{"compound": "tetragonal Al5P3Sb2 (100) surface", "space_group": "I-4m2", "system": "8.1 Å thick film", "method": "HSE06+D3(BJ)", "electron affinity [eV]": 4.08}
{"compound": "orthorhombic Ta2AsP", "space_group": "Imm2", "method": "DFT (PBEsol)", "unit-cell parameter a [Å]": 3.350, "unit-cell edge length b [Å]": 3.391, "unit-cell parameter c [Å]": 11.45}
{"compound": "tetragonal TaNbC2", "space_group": "P4/mmm", "system": "Nb-site Ti, on 1 of 8 sublattice sites", "method": "rev-vdW-DF2", "DOS within ~0.4 eV of EF [states/eV per atom]": 0.344}
{"compound": "orthorhombic TiTaAl4 (010) surface", "space_group": "Amm2", "system": "7.8 Å thick film", "method": "DFT (PBEsol)", "⟨dNN⟩ [Å]": 2.730, "slab thickness between the outermost nuclei [Å]": 6.161, "shortest interatomic contact [Å]": 2.671}